tetragonal SrTiO3, Au_{Ti} defect, charge -2, spin 1/2, about C1 symmetry, nucleus: Ti with 6 O at 1.81 to 2.03 Å, 3.92 Å from the atom with the most spin by r²SCAN on HSE06 geometries (remark: this charge is never the stable one; some of the distortion may be the host's own) => net spin on the atom (in its Voronoi cell) 0.028 electrons
cubic InP (F-43m, No. 216), (Si_{In}–H_{i}) defect complex, charge +1, spin 1/2, about C3v symmetry, nucleus: In with 4 P at 2.54 to 2.55 Å, 2.55 Å from the atom with the most spin, mean of 3 alike by DFT-HSE06 (remark: this charge is never the stable one) => net spin on the atom (in its Voronoi cell) 0.004 electrons, net s spin on the atom (in its PAW sphere) -0.002 electrons, net p spin on the atom (in its PAW sphere) -0.003 electrons, net d spin on the atom (in its PAW sphere) 0.004 electrons
4H-SiC (P63mc), O on C's site next to S on C's site, 4H polytype, charge +1, spin 1/2, on the hexagonal site of C and the hexagonal site of C, about C1 symmetry, nucleus: Si with 1 O at 1.77 Å and 3 C at 1.84 to 1.88 Å, 3.22 Å from the atom with the most spin by PBEsol on HSE06 geometries (remark: probably depends on the cell's size; sensitive to the k-mesh) => net spin on the atom (in its Voronoi cell) 0.011 electrons
monoclinic HfO2, (S_{O}–Cu_{i}) defect complex, charge 0, spin 1/2, on the O site with 3 Hf at a mean 2.08 Å, about C1 symmetry, nucleus: Hf with 7 O at 2.08 to 2.28 Å and 1 Cu at 2.65 Å, 2.65 Å from the atom with the most spin by r²SCAN on HSE06 geometries (remark: this charge is never the stable one) => net spin on the atom (in its Voronoi cell) 0.161 electrons
diamond cubic Si (Fd-3m, No. 227), Co_{i} defect, charge 0, spin 1/2, about D3d symmetry, nucleus: Co with 6 Si at 2.33 Å, part of the defect and with the most spin by DFT-HSE06 (remark: not HSE06's ground state) => net spin on the atom (in its Voronoi cell) 1.196 electrons, net s spin on the atom (in its PAW sphere) 0.022 electrons, net p spin on the atom (in its PAW sphere) 0.004 electrons, net d spin on the atom (in its PAW sphere) 1.122 electrons
ZrSiO4 (I4_1/amd, No. 141), (P_{Si}–H_{i}) defect complex, charge -1, spin 1/2, about C1 symmetry, nucleus: O with 1 Si at 1.61 Å and 2 Zr at 2.19 to 2.23 Å, 2.23 Å from the atom with the most spin by r²SCAN on HSE06 geometries (remark: this charge is never the stable one) => net spin on the atom (in its Voronoi cell) 0.032 electrons
monoclinic ZrO2 (P2_1/c, No. 14), (Ta_{Zr}–V_{O}) defect complex, charge 0, spin 1/2, on the O site with 4 Zr at a mean 2.21 Å, about C1 symmetry, nucleus: Ta with 6 O at 2.03 to 2.22 Å, part of the defect and with the most spin by DD-PBE0 on HSE06 geometries => net spin on the atom (in its Voronoi cell) 0.594 electrons
zinc blende GaAs (F-43m, No. 216), (O_{As}–Se_{As}) defect complex, charge +1, spin 1/2, about Cs symmetry, nucleus: As with 4 Ga at 2.45 to 2.47 Å, 10.24 Å from the atom with the most spin by DD-PBE0 on HSE06 geometries (remark: this charge is never the stable one) => net spin on the atom (in its Voronoi cell) 0.005 electrons
InGaZnO4 (P2/m, No. 10), (W_{In}–F_{i}) defect complex, Ga and Zn ordered in rows, charge +1, spin 1/2, on the In site with 6 O at a mean 2.19 Å, about Cs symmetry, nucleus: W with 6 O at 1.74 to 2.08 Å, part of the defect and with the most spin by DD-PBE0 on HSE06 geometries (remark: sensitive to the k-mesh) => net spin on the atom (in its Voronoi cell) 0.768 electrons
ordered Hf0.5Zr0.5O2 (Pc, No. 7), Co_{Hf} defect, polar orthorhombic phase, Hf and Zr in alternate (001) planes, charge +1, spin 1, about C1 symmetry, nucleus: Hf with 7 O at 2.01 to 2.55 Å, 4.09 Å from the atom with the most spin by r²SCAN on HSE06 geometries (remark: a lower, rearranged state exists; the ground state is unsure) => net spin on the atom (in its Voronoi cell) -0.007 electrons
zinc blende GaP, Au_{Ga} defect, charge -1, spin 1/2, about Cs symmetry, nucleus: P with 3 Ga at 2.31 to 2.35 Å and 1 Au at 2.40 Å, 3.85 Å from the atom with the most spin, mean of 2 alike by PBEsol on HSE06 geometries => net spin on the atom (in its Voronoi cell) 0.077 electrons
hexagonal La2O3 (P-3m1), N on O's site next to Zr on La's site, charge +1, spin 1/2, on the O site with 6 La at a mean 2.73 Å, about C1 symmetry, nucleus: La with 6 O at 2.35 to 2.72 Å and 1 N at 2.76 Å, 2.76 Å from the atom with the most spin by DFT-HSE06 (remark: this charge is never the stable one) => net spin on the atom (in its Voronoi cell) -0.002 electrons, net d spin on the atom (in its PAW sphere) -0.002 electrons
MgO (Fm-3m, No. 225), (Sc_{Mg}–Ti_{Mg}) defect complex, charge 0, spin 3/2, about C2v symmetry, nucleus: Ti with 6 O at 2.17 to 2.23 Å, part of the defect and with the most spin by DFT-HSE06 => net spin on the atom (in its Voronoi cell) 1.958 electrons, net s spin on the atom (in its PAW sphere) 0.014 electrons, net p spin on the atom (in its PAW sphere) 0.020 electrons, net d spin on the atom (in its PAW sphere) 1.790 electrons
cubic Y2O3, (H_{i}–H_{i}) defect complex, charge -1, spin 1/2, about C3 symmetry, nucleus: Y with 6 O at 2.27 to 2.31 Å, 4.36 Å from the atom with the most spin, mean of 3 alike by DD-PBE0 on HSE06 geometries (remark: this charge is never the stable one) => net spin on the atom (in its Voronoi cell) 0.002 electrons
rutile SnO2, Ir_{Sn} defect, charge +1, spin 1, about D2h symmetry, nucleus: Ir with 6 O at 1.94 to 1.97 Å, part of the defect and with the most spin by PBEsol on HSE06 geometries => net spin on the atom (in its Voronoi cell) 1.040 electrons
HfSiO4 (I41/amd), La on Hf's site, charge 0, spin 1/2, about C1 symmetry, nucleus: Si with 4 O at 1.59 to 1.65 Å, 1.65 Å from the atom with the most spin by DD-PBE0 on HSE06 geometries (remark: the defect's images may have set the spin's place) => net spin on the atom (in its Voronoi cell) -0.008 electrons
corundum (Al2O3), (Hf_{Al}–Zr_{Al}) defect complex, charge +1, spin 1/2, about C3 symmetry, nucleus: Zr with 6 O at 2.02 to 2.18 Å, part of the defect and with the most spin by DD-PBE0 on HSE06 geometries => net spin on the atom (in its Voronoi cell) 0.451 electrons
w-AlN, (Ca_{Al}–S_{N}) defect complex, charge +1, spin 1/2, about Cs symmetry, nucleus: Al with 4 N at 1.86 to 1.90 Å, 1.9 Å from the atom with the most spin, mean of 2 alike by DD-PBE0 on HSE06 geometries => net spin on the atom (in its Voronoi cell) -0.005 electrons
beta-Si3N4, Hg_{Si} defect, charge +1, spin 3/2, about C1 symmetry, nucleus: Si with 4 N at 1.71 to 1.74 Å, 3.66 Å from the atom with the most spin by r²SCAN on HSE06 geometries (remark: the ground state is unsure) => net spin on the atom (in its Voronoi cell) 0.001 electrons
wurtzite GaN, (In_{Ga}–Mn_{Ga}) defect complex, charge -1, spin 5/2, about Cs symmetry, nucleus: Mn with 4 N at 2.06 to 2.07 Å, part of the defect and with the most spin by PBEsol on HSE06 geometries => net spin on the atom (in its Voronoi cell) 4.332 electrons
quartz (SiO2) (P3_221, No. 154), (Al_{Si}–Na_{i}) defect complex, charge +1, spin 1/2, about C1 symmetry, nucleus: Si with 4 O at 1.59 to 1.68 Å, 1.68 Å from the atom with the most spin by PBEsol on HSE06 geometries (remark: HSE06, which gave the structure, may spread the hole too far) => net spin on the atom (in its Voronoi cell) -0.006 electrons
beta-Ga2O3 (C2/m), Fe on Ga's site next to Zr on Ga's site, charge +1, spin 5/2, on the Ga site with 6 O at a mean 2.00 Å and the Ga site with 6 O at a mean 2.00 Å, about C1 symmetry, nucleus: Fe with 6 O at 1.92 to 2.18 Å, part of the defect and with the most spin by PBEsol on HSE06 geometries => net spin on the atom (in its Voronoi cell) 4.046 electrons